DFT results

[DFT-PBEsol] Al5GaN5P (space group P3m1, #156), biaxially strained by +3% in the (0001) plane: density of states within about 0.4 eV of the Fermi energy = 0.047 states/eV per atom, energy relative to the unstrained structure = 19.13 meV atom⁻¹, mean in-plane stress (negative in compression) = 8.243 GPa
[DFT-r2SCAN] V2Se (space group P4/nmm, #129): density of states within about 0.4 eV of the Fermi energy = 0.749 states/eV per atom
[DFT (LDA)] ordered Y3GeTe0.5Se1.5 (space group C2, #5): density of states within about 0.4 eV of the Fermi energy = 0.321 states/eV per atom
[DFT-r2SCAN] Ta2NbC3 (space group P4/nmm): density of states within about 0.4 eV of the Fermi energy = 0.293 states/eV per atom
[DFT-PBEsol] Mo2W (space group Fmmm, #69): density of states within about 0.4 eV of the Fermi energy = 0.593 states/eV per atom, ω_max(Γ) of the simulation cell = 267.9 1/cm
[BEEF-vdW] ZnAu (space group Pmma, #51), constrained to the AuAg lattice: density of states within about 0.4 eV of the Fermi energy = 0.340 states/eV per atom, ω_max(Γ) of the simulation cell = 118.7 1/cm
[SCAN] Ta6As5P (space group P-62m, #189): density of states within about 0.4 eV of the Fermi energy = 0.168 states/eV per atom
[vdW-DF-cx] Mn2NiCo (space group P4/mmm, #123): density of states within about 0.4 eV of the Fermi energy = 0.795 states/eV per atom, spin polarization near the Fermi level = 32.06 %, largest single-site spin moment (m_max) = 3.277 μB